Computed values

formula & symmetry & system & functional & calculated energy gap [eV] & experiment \\
\hline
cubic Sc$_3$AlC & Pm$\bar{3}$m & at the lattice parameters of Ti$_3$AlC & PBEsol & 0.00 & - \\
orthorhombic Sn$_4$O$_7$Te & Pmm2 & - & HSEsol & 0.00 & - \\
B-Ta$_2$O$_5$ & C2/c & ε$_{biax}$ = -1.2% in the (001) plane & HSE06@PBE & 5.07 & unstrained Ta2O5 (phase not stated): band gap = 4.2 eV (300 K) \\
orthorhombic ordered W$_{0.5}$Mo$_{0.5}$N & Pmm2 & +1.5% strain along the [100] axis, no transverse cell relaxation & LDA & 0.00 & - \\